First-principles data

## alpha-cristobalite SiO₂ (101) surface carrying 4.9 × 10¹⁴ single silanols/cm², band of the antisymmetric N-C stretch of CH2 bonded to C and N (mixed with the skeletal bend at CH2 bonded to two C; one mode per cell) at the reacting site after the step O-H* + SiMe3(NC4H8) → O-SiMe2(NC4H8)* + CH4, supercell cross-section 1.6 nm²
DFT (PBEsol) results
remark: not checked against measurements; the product may have lower forms
infrared intensity I_⊥ (per cell, field perpendicular to the surface plane): 47 km/mol

## the reaction CH3OH* → CH3* + OH* on Ru(0001) precovered with 5.9 C2H5 per nm², 1.02 nm² cell
optB88-vdW//rev-vdW-DF2 results
remark: the same calculation in rev-vdW-DF2 missed its lab check on clean surfaces' barriers; the program warned about an electronic state; a lower path, on which other bonds change too, may exist
E_TS − E_IS, with the adsorbed reactant as initial state: 2.14 eV
reverse activation barrier from the separately adsorbed products: 2.28 eV
transition-state energy referenced to the vapor-phase reactant: 1.75 eV

## AbbA/CaaC/AccA/CbbC-stacked 4-layer GaS, stacking order: bottom → top, anions: uppercase
optB86b-vdW results
remark: not checked against measurements
valence-band maximum (VBM) vs. vacuum above the slab: -5.911 eV
conduction band minimum relative to the top vacuum level: -4.114 eV

## Ge (germanium), S_Ge-v_Ge associate, at the measured lattice, charge +1, spin 1/2, about Cs symmetry, nucleus: Ge with 3 Ge at 2.46 to 2.48 Å, with the most spin
r2SCAN on HSE06 geometries results
remark: probably depends on the cell's size; sensitive to the k-mesh; rough, as it's sensitive to the k-mesh; the isotropic part lacks core polarization
isotropic ⁷³Ge hyperfine constant: -157 MHz
uniaxial part (A∥ − A_iso)/2 of the Ge-73 hyperfine tensor: -13.8 MHz

## amorphous mixed oxide of indium, gallium and zinc in the atomic proportions 1:3:2, Zn atom (bonded to 4 O; 3.75 Å from the defect) at interstitial H (charge +1; as a hydroxyl; nearest metals Ga at 2.3 Å, Ga at 2.4 Å, Zn at 2.5 Å, Zn at 2.9 Å and Ga at 3.1 Å)
LAK on r2SCAN geometries results
remark: such values missed their lab check; a learned potential made the glass; includes a lasting rearrangement of the glass
⁶⁷Zn quadrupole coupling constant (C_Q): 12.3 MHz

## YAl₃N₄ (space group Cm), Be_Al center, ordered-alloy cell, site 2a, N coordination number 4, mean interatomic distance to these N atoms 1.92 Å
HSE06 hybrid DFT results
remark: this charge state isn't settled
closest beryllium–nitrogen distance, charge state -1: 1.65 Å
Be dopant offset from the lattice site at q = -1: 1.09 Å

## vacancy of B beside O on N's site in free-standing monolayer h-BN
rev-vdW-DF2 results
remark: not checked against measurements
formation energy when neutral (from O2 gas, α-B and N2 gas): 5.32 eV

## sphalerite-type ZnS(110) with a 2:1 mix of molecular and dissociated (SH + H) H₂S, totaling one molecule per surface Zn, band of the free S-H stretch of hydrogen-bonded SH2 bonded to Zn (one mode per cell) at the reacting site before the step S-H* + HfCl4 → S-HfCl3* + HCl, supercell cross-section 1.2 nm²
rev-vdW-DF2 results
harmonic wavenumber: 2539 1/cm

## the aqueous equilibrium [Ce(H2O)8]³⁺ + C2H6O2 ⇌ [Ce(C2H6O2)(H2O)6]³⁺ + 2 H2O, ligand, in any protonation state: ethylene glycol
ωB97M-V/SMD//B3LYP-D4 with no outer waters results
remark: this method missed its lab check; the method's mean absolute error on like measurements is 9.3 log units
common logarithm of the equilibrium binding constant at 25 °C: 0.0
standard-state reaction Gibbs free energy (25 °C): -0.2 kJ mol⁻¹

## hydroxyl-terminated monoclinic HfO₂(-111) with 2.3 terminal and 2.3 bridged OH per nm², band of the bend of OH bonded to two Hf (the 2nd highest in wavenumber of 4 such; one mode per cell) at the reacting site before the step O-H* + O-MoO2Cl* → (O)2MoO2* + HCl (earlier: MoO2Cl2 binds at O-H and loses Cl as HCl), supercell cross-section 1.3 nm²
r2SCAN+rVV10 results
remark: such values missed their lab check in r2SCAN+rVV10; other bonds also changed, which the equation doesn't show
harmonic wavenumber: 882 1/cm
harmonic wavenumber after deuteration (H → D): 647 1/cm

## F-for-O substitution in amorphous In-Ga oxide with 1 In to every 5 Ga
HISS results
remark: a learned potential made the glass; not checked against measurements; a lower hop is often missed; one hop doesn't show how mobile it is
std. dev. over sites of the minimum single-hop F migration energy, charge state +1: 0.69 eV

## the reaction Mo(C6H6)2* → Mo(cyclo[CCHCHCHCHCH])(C6H6)* + H* on Mo(321) precovered with 10.8 O per nm², 1.67 nm² cell
RPBE//rev-vdW-DF2 results
remark: the clean surface was searched harder than the layer; it binds differently on the clean surface
coverage-induced shift of the transition-state energy from its clean-surface value, both relative to the gas phase: 2.78 eV

## slab model of the antipolar orthorhombic Pbca Hf₀.₅Zr₀.₅O₂ (100) surface (free-standing, 6 cation layers), indices defined for lattice constants 10.0, 5.2, 5.1 Å, hafnium and zirconium occupying alternate planes, double-sided adsorption with 1 HCl per side in a 27 Å² cell
r2SCAN+rVV10 results
remark: not checked against measurements
mean metal–ligand bond length of surface OH species attached to 2 metal centres: 2.13 Å
average Bader charge of surface OH bonded to 2 cations: -0.67 e

## an extra Co atom in amorphous WO3, charge +2, Fermi level at mid-gap, mean over cells' lowest sites
r2SCAN+rVV10 on r2SCAN geometries results
remark: not checked against measurements; a learned potential made the glass; the glass settled further in some cells
solution energy relative to bulk Co: -2.94 eV
solution energy relative to an isolated Co atom: -7.83 eV

## amorphous Ta₃₉Al₁₄N₄₇ with one Ta atom replaced by Zr, unweighted average over sites
PBEsol on r2SCAN geometries results
remark: not checked against measurements; a learned potential made the glass
substitutional energy with respect to bulk zirconium and bulk tantalum: -0.93 eV

## monoclinic zirconia (space group P2₁/c), Be_Zr center, spin magnetic moments of 0 and 1 μB in charge states 0 and -1, respectively, metastable in charge state 0
DD-r2SCAN results
remark: it has rearranged away from the named sites; the same atoms are lower as another defect; a lower electronic state was found; one charge is never the lowest (negative U); from an extrapolated curve; such values missed their lab check
relaxation energy in charge state -1, from the equilibrium geometry of charge state 0: 4.41 eV
Huang–Rhys factor S for relaxation in charge state -1 from the geometry of charge state 0: 120

## reaction Cu(dmap)2* → Cu(dmap)* + dmap* on Al-terminated θ-CuAl2(001) precovered with 2.7 CH3CH(CH2)CH3 per nm², 1.83 nm² cell, dmap: 1-dimethylamino-2-propoxide
rev-vdW-DF2 results
remark: this method missed its lab check on clean surfaces' barriers; the surface itself rearranges; the layer rearranges into a higher form than its reference, and a lower one may exist; the search may have missed a lower arrangement of the layer
E_TS − E_IS, with the adsorbed reactant as initial state: 0.05 eV

## amorphous In-Ga-Zn oxide (In:Ga:Zn = 3:2:1), O atom (bonded to 1 Ga and 2 Zn; 2.97 Å from the defect) at an O vacancy (charge 0; the missing O was bonded to 1 Ga and 3 Zn; nearest metals Zn at 1.6 Å, Ga at 1.7 Å, Zn at 2.3 Å, Zn at 2.5 Å and In at 3.2 Å)
HSE06 on r2SCAN geometries results
remark: such values missed their lab check; a learned potential made the glass
NQCC C_Q for ¹⁷O: 4.76 MHz

## hexagonal lanthanum oxide (space group P-3m1), Y_La-Zr_La associate, charge 0, spin 1/2, about Cs symmetry, nucleus: La with 7 O at 2.38 to 2.68 Å, 4.0 Å from the atom with the most spin, mean of 2 alike
r2SCAN on HSE06 geometries results
remark: this charge is never the stable one
net spin within the atom's Voronoi cell: 0.007 electrons

## vapor-phase conversion of Mo(CH₂CHCH₂)₄ and BH₃ into MoH(CH₂CHCH₂)₃ and BH₂CH₂CHCH₂ by exchange of ligands
transition-state theory with Eckart tunneling on PW6B95-D3(BJ)//ωB97X-D3(BJ) results
remark: not checked against measurements; the pair may be trapped as a complex
log10 of the high-pressure-limit rate constant (cm³ molecule⁻¹ s⁻¹) at 100 °C: -19.8
log10 of the high-pressure-limit rate constant (cm³ molecule⁻¹ s⁻¹) at 200 °C: -18.4
log10 of the high-pressure-limit rate constant (cm³ molecule⁻¹ s⁻¹) at 300 °C: -17.4
log10 of the high-pressure-limit rate constant (cm³ molecule⁻¹ s⁻¹) at 400 °C: -16.7

## cubic yttrium oxide, Al_Y-Hf_Y associate, charge 0, spin 1/2, on the Y site with 6 O at a mean 2.28 Å and the Y site with 6 O at a mean 2.28 Å, about C1 symmetry, nucleus: Hf with 6 O at 2.00 to 2.20 Å, part of the defect, 5.19 Å from the atom with the most spin
r2SCAN on HSE06 geometries results
net spin within the atom's Voronoi cell: 0.004 electrons

## bare Ir(111), ordered monolayer of the phosphonic acid C11H25O4P (R-PO(OH)2 → RPO3H* + ½ H2, R = 11-hydroxyundecyl), 3.93 molecules per nm², 1 per cell
optB88-vdW on rev-vdW-DF2 geometries results
remark: not checked against measurements; a thicker slab probably binds a little more strongly
energy of reaction per attached molecule starting from the unfunctionalised substrate and the gas (negative if downhill): -2.72 eV

## interstitial H in amorphous In-Ga oxide (In:Ga = 1:2), 180-atom sample no. 7, Fermi level at the conduction band minimum, against ½H2
r2SCAN meta-GGA results
remark: a learned potential made the glass; not checked against measurements
site-minimum formation energy, charge +1: -1.13 eV

## indium zinc oxide (amorphous, 1 In per 2 Zn), Zn atom (bonded to 4 O at 1.91 to 2.03 Å), defect-free quenched configuration #3
r2SCAN meta-GGA results
remark: such values missed their lab check; a learned potential made the glass
⁶⁷Zn quadrupole coupling constant (C_Q): 19.9 MHz
η_Q: 0.82